Ag₂HfTeO₆ (Fm-3m) was studied in DFT-r2SCAN, where its bulk modulus B equals 193 GPa.

Within DFT-r2SCAN, PbZnVO₄(OH) (Pnma) is found to have a bulk modulus B of 87 GPa.

C₂H₉N₄O₅P (P-1) was studied in r2SCAN+rVV10, where its bulk modulus B equals 21 GPa.

Within DFT-r2SCAN, Cu₂AuGeSe₄ (I-42m) is found to have a bulk modulus B of 70 GPa.

Sc₆Sb₂As₃Te (C2/m) was studied in DFT-r2SCAN, where its bulk modulus B equals 80 GPa.

Ti₄Ga₂CO (P-3m1) was studied in DFT-r2SCAN, where its bulk modulus B equals 159 GPa.

LuPS₄ (P2₁/c) was studied in r2SCAN+rVV10, where its bulk modulus B equals 25 GPa.

La₄Pd₃Al (Pmm2) was studied in DFT-r2SCAN, where its bulk modulus B equals 59 GPa.

NaBaB5O9 (P21/c) was studied in DFT-r2SCAN, where its bulk modulus B equals 36 GPa.

Within r2SCAN+U, MgInMoF6 (P-31c) is found to have a bulk modulus B of 38 GPa.

Within DFT-r2SCAN, TaV₂Pt (Ama2) is found to have a bulk modulus B of 218 GPa.

Within r2SCAN+rVV10, Sr3Sn2As4 (P21/c) is found to have a bulk modulus B of 44 GPa.

Within DFT-r2SCAN, LiCe2HO3 (Immm) is found to have a bulk modulus B of 131 GPa.

LaPd₈P₂ (C2/m) was studied in DFT-r2SCAN, where its bulk modulus B equals 150 GPa.

Within DFT-r2SCAN, Nd3FeGaS7 (P63) is found to have a bulk modulus B of 63 GPa.

CaHf₂N₃ (Immm) was studied in DFT-r2SCAN, where its bulk modulus B equals 161 GPa.

LaMg₂PtAu (I4mm) was studied in DFT-r2SCAN, where its bulk modulus B equals 81 GPa.

As2Te (P-3m1) was studied in r2SCAN+rVV10, where its bulk modulus B equals 41 GPa.

Within DFT-r2SCAN, CeS (Fm-3m) is found to have a bulk modulus B of 75 GPa. As measured, it has a bulk modulus of 82 GPa (static compression).

FeNbF₆ (P-1) was studied in r2SCAN+U, where its bulk modulus B equals 15 GPa.

MnTi₄N₅ (I4/m) was studied in DFT-r2SCAN, where its bulk modulus B equals 267 GPa.

YPd₃Si (P4mm) was studied in DFT-r2SCAN, where its bulk modulus B equals 137 GPa.

IrCu (P4/nmm) was studied in DFT-r2SCAN, where its bulk modulus B equals 240 GPa.

Within DFT-r2SCAN, Hf3Pd2CuAl3 (P-62m) is found to have a bulk modulus B of 149 GPa.

Within DFT-r2SCAN, D023 MnPd3 (I4/mmm) is found to have a bulk modulus B of 162 GPa.

Mg₂Ga₂Se₃S₂ (P-3m1) was studied in r2SCAN+rVV10, where its bulk modulus B equals 42 GPa.

WIr8 (I4/mmm) was studied in DFT-r2SCAN, where its bulk modulus B equals 372 GPa.

Ti₂MnPd (P4/mmm) was studied in DFT-r2SCAN, where its bulk modulus B equals 183 GPa.

Within DFT-r2SCAN, YFe₈Al₄ (I4/mmm) is found to have a bulk modulus B of 120 GPa.

Within DFT-r2SCAN, Y₄Ru₃In (P4/mmm) is found to have a bulk modulus B of 102 GPa.

Ga₂BiP (I-42d) was studied in r2SCAN+rVV10, where its bulk modulus B equals 63 GPa.

AgZrF₆ (P-1) was studied in DFT-r2SCAN, where its bulk modulus B equals 14 GPa.